DFT results

HP2O2F3 [No. 2]
functional: r2SCAN+D4
formation energy per atom: -1.97 eV per atom

Ce2Ni3RuAl2 [P3m1]
functional: r²SCAN
formation energy per atom: -0.46 eV per atom

CaPtPb [Pnma]
functional: r²SCAN
formation energy per atom: -0.80 eV per atom

LaPt3Ag2 [No. 191]
functional: r²SCAN
formation energy per atom: -0.56 eV per atom

MnSn(BO3)2 [R-3]
functional: GGA-PBE
formation energy per atom: -1.97 eV per atom

Zr4Pt2N [No. 227]
functional: r²SCAN
formation energy per atom: -1.31 eV per atom

SnS [No. 109]
functional: GGA-PBE
formation energy per atom: -0.26 eV per atom
measured: SnS (Pnma): formation enthalpy = -100 kJ/mol (298 K)

CrF2 [Im-3m]
functional: r2SCAN+U
formation energy per atom: -2.55 eV per atom
measured: CrF2 (P21/c): formation enthalpy = -778 kJ/mol, or -2.688 eV/atom (298 K)

MgMn [No. 221]
functional: r²SCAN
formation energy per atom: 0.09 eV per atom

Cs2AgPS4 [Fddd]
functional: r2SCAN+rVV10
formation energy per atom: -0.91 eV per atom

ReOs2 [No. 62]
functional: r²SCAN
formation energy per atom: -0.09 eV per atom

HfTa2V6 [No. 74]
functional: GGA-PBE
formation energy per atom: -0.06 eV per atom

Cu4TiS4 [No. 121]
functional: GGA-PBE
formation energy per atom: -0.62 eV per atom

Ba3Zn2Ga3Si [No. 187]
functional: r²SCAN
formation energy per atom: -0.42 eV per atom

InGaTe2 [No. 12]
functional: r2SCANh
formation energy per atom: -0.47 eV per atom

KMnVO4 [No. 7]
functional: r2SCAN+U
formation energy per atom: -2.31 eV per atom

Ti4Ni3Rh [No. 229]
functional: r²SCAN
formation energy per atom: -0.43 eV per atom

Ho3AlS6 [R3]
functional: r²SCAN
formation energy per atom: -2.04 eV per atom

Ni8O9 [Cm]
functional: r2SCAN+U
formation energy per atom: -1.10 eV per atom

Cs2LiCuCl4 [No. 5]
functional: r²SCAN
formation energy per atom: -1.81 eV per atom

Na4VO4Cl [No. 82]
functional: GGA-PBE
formation energy per atom: -2.06 eV per atom

PrCoO3 [No. 167]
functional: r2SCAN+U
formation energy per atom: -2.48 eV per atom

Sr4Mn2Mo2O11 [P1]
functional: r2SCAN+U
formation energy per atom: -2.54 eV per atom

tetragonal Fe2As [P4/nmm]
functional: r²SCAN
formation energy per atom: 0.08 eV per atom